Compound & Symmetry & Method & R(450 nm) [%] & R(550 nm) [%] & R(633 nm) [%] & R(650 nm) [%] \\
\hline
Mg4Ag & R-3m & DFT (r2SCAN) & 89 & 89 & 90 & 91 \\
Y2MgCu3Ge4 & P-4m2 & DFT (r2SCAN) & 50 & 51 & 54 & 54 \\
Ta2WRu & Fm-3m & DFT (r2SCAN) & 58 & 65 & 66 & 64 \\
La2AuSb & Cmcm & r2SCAN+rVV10 & 38 & 39 & 41 & 40 \\
PtAgAu6 & P4/mmm & DFT (r2SCAN) & 54 & 59 & 65 & 67 \\
Ag4ZnIn & P4/mmm & DFT (r2SCAN) & 64 & 68 & 77 & 80 \\
PdAuSe4 & C2/m & DFT (r2SCAN) & 69 & 72 & 72 & 72 \\
Sc2MgGaN & P4/mmm & DFT (r2SCAN) & 47 & 46 & 43 & 43 \\
Zr4CoBi2 & I4/mcm & DFT (r2SCAN) & 46 & 51 & 49 & 49 \\
Ti3Nb3Ge2Si & P-62m & DFT (r2SCAN) & 41 & 61 & 64 & 64 \\
InGa3Sn3 & P63/m & DFT (r2SCAN) & 90 & 90 & 90 & 90 \\
Y2GaAl3 & Pmm2 & DFT (r2SCAN) & 54 & 55 & 51 & 51 \\